Calculated properties

Ag3PS4 in P-43n was studied in r2SCAN, where its density equals 4.83 g/cm³.